DFT results

Experimentally, Cs2TeI6 (Fm-3m) has an optical gap of 1.59 eV (approximate, UV-visible diffuse reflectance). LAK gives Cs2TeI6 (Fm-3m) a calculated band gap of 1.63 eV.